With r²SCAN, we obtain for NiNb3S6 (space group P6322) a permittivity at 633 nm (ε1) of 12 and a permittivity at 633 nm (ε2) of 3.3.
Calculations on tetragonal MnO4SnZn (space group No. 91) with HSE06 yield a calculated least direct gap of 2.63 eV and a calculated band gap with spin-orbit coupling of 2.63 eV.
With r²SCAN, we obtain for triclinic F6HSnTl (space group No. 1) a calculated band gap of 4.7 eV.
Calculations on hexagonal Al3CoTi2 (space group No. 194) with r²SCAN yield a site moments (Ti) of 0.81 μB, a site moments (Co) of 0.79 μB and a site moments (Al) of -0.03 μB.
Calculations on orthorhombic Ga3Ru2Sr (space group No. 63) with r²SCAN yield a formation energy of -0.4 eV/atom.
With r²SCAN, we obtain for orthorhombic CaMg2Zn10 (space group No. 69) an interband ε2 (0.5 eV) of 108, an interband ε2 (0.75 eV) of 80, an interband ε2 (1 eV) of 62, an interband ε2 (1.25 eV) of 51, an interband ε2 (1.5 eV) of 42 and an interband ε2 (2 eV) of 25.
Calculations on monoclinic AlCr3Li4O8 (space group No. 10) with r2SCAN+U shifted to the HSE06 gap yield a refractive index at 589 nm (perpendicular to the ab plane) of 1.88, a refractive index at 589 nm (along a) of 2.01 and a refractive index at 589 nm (along b) of 2.01.
With r2SCAN+rVV10, we obtain for orthorhombic ordered Mg0.5Zn0.5Se (space group No. 33) a mean Bader basin volume (Mg) of 6.8 Å³, a mean Bader basin volume (Zn) of 14.6 Å³ and a mean Bader basin volume (Se) of 37.8 Å³.
With r2SCAN+U, we obtain for beta-CeF4K a field gradient Vzz (K) of 1.45 ×10²¹ V/m², a field gradient's asymmetry (K) of 0.75, a quadrupole coupling size (K) of 2.12 MHz and a highest NQR line (K) of 1.16 MHz.
With r2SCAN + spin-orbit coupling, we obtain for monoclinic OTe2Y2 (space group No. 12) a valence spin splitting of 0.00 meV, a valence spin splitting coefficient α of 0.00 eV Å, a conduction spin splitting of 0.00 meV and a conduction spin splitting coefficient α of 0.00 eV Å.
Calculations on monoclinic Pd2Pt3Sb2 (space group No. 12) with r²SCAN yield a permittivity at 633 nm (ε1) of -4.9 and a permittivity at 633 nm (ε2) of 18.
Calculations on FeRh4Ga5 (space group P4/mmm) with r²SCAN yield a mean Bader basin volume (Fe) of 12.3 Å³, a mean Bader basin volume (Rh) of 16.2 Å³ and a mean Bader basin volume (Ga) of 11.3 Å³.
With r²SCAN, we obtain for triclinic RuSe4W2 (space group No. 2) a distance to the next valence band of 0.18 eV.
With r2SCAN+rVV10, we obtain for Cs2Ba2US6 (space group C2/m) an energy above hull of 59 meV/atom, a cohesive energy of 4.60 eV/atom, a density of 4.08 g/cm³ and a formation energy with spin-orbit coupling of -1.849 eV/atom.
Calculations on CaAgBiF6 (space group P42nm) with r2SCAN + spin-orbit coupling yield a valence spin splitting of 18 meV, a conduction spin splitting of 50 meV and a conduction spin splitting coefficient α of 0.35 eV Å.
With r2SCAN shifted to the HSE06 gap, we obtain for alpha-calcium zinc phosphate a refractive index at 589 nm (at 50° from b) of 1.63, a refractive index at 589 nm (at 38° from a) of 1.65 and a refractive index at 589 nm (at 41° from b) of 1.66.
Calculations on tetragonal Ca2Sn9Sr (space group No. 123) with r²SCAN yield an absorption of a small sphere in water (400 to 700 nm) of 8.9 μm²/μm³ and an absorption of a small sphere in water (700 to 1350 nm) of 1.8 μm²/μm³.
Calculations on monoclinic MnF2·2H2O (space group No. 12) with HSE06 yield a sizes of the largest moments within atomic spheres (Mn) of 4.28 μB.
With r²SCAN, we obtain for Fe2B3 (space group P63/mmc) a log moment slope with log volume of 9.15 and a hydrostatic bulk modulus of 283 GPa.
Calculations on PdNTe (space group P21/c) with r2SCAN+rVV10 yield an elastic constant (C44) of 34.4 GPa, an elastic constant (C55) of 4.1 GPa, an elastic constant (C66) of 2.4 GPa, an elastic constant (C15) of -1.2 GPa, an elastic constant (C25) of -5.0 GPa and an elastic constant (C35) of -4.5 GPa.
Calculations on trigonal LaO6UY (space group No. 163) with r²SCAN yield a volume of 16 Å³/atom.
With r²SCAN, we obtain for Ba2Au3Al4Sn (space group P-4m2) a nearest neighbours (Au–Al) of 2.62 Å, a nearest neighbours (Al–Sn) of 2.78 Å and a nearest neighbours (Ba–Al) of 3.50 Å.
With HSE06, we obtain for tetragonal FeRh2Ti (space group No. 123) a calculated band gap of 0.0 eV.
Calculations on hexagonal CHfSeTi (space group No. 187) with r²SCAN yield a mean interband ε2 from 800 to 2500 nm of 33.
With r²SCAN, we obtain for 197Au Mössbauer spectroscopy of cubic AuNi4Zr (space group No. 216) a quadrupole splitting (Au) of 0.00 mm/s.
Calculations on cubic MgPt2Sc (space group No. 225) with r²SCAN yield a reflectance (450 nm) of 35 %, a reflectance (550 nm) of 63 %, a reflectance (633 nm) of 80 % and a reflectance (650 nm) of 82 %.
With r²SCAN, we obtain for tetragonal AsTa3 (space group No. 82) a mean Bader basin volume (Ta) of 16.6 Å³ and a mean Bader basin volume (As) of 18.7 Å³.
Calculations on tetragonal CuLa2Pt4Sb3 (space group No. 115) with r²SCAN yield a density of 11.4 g/cm³.
With r²SCAN, we obtain for cubic AgPd2Sb (space group No. 225) a permittivity at 633 nm (ε1) of 0.65 and a permittivity at 633 nm (ε2) of 6.6.
With r2SCAN+rVV10, we obtain for squaric acid (C4H2O4) an energy above hull of 303 meV/atom, a cohesive energy of 5.33 eV/atom and a density of 2.03 g/cm³.
Calculations on cubic B6Co22Sb (space group No. 225) with r²SCAN yield a bulk modulus of 232 GPa.
With r2SCAN+rVV10, we obtain for VSe3 (space group P21/m) a states at the Fermi level per eV per atom of its element (V 3d) of 0.76 and a states at the Fermi level per eV per atom of its element (Se 4p) of 0.21.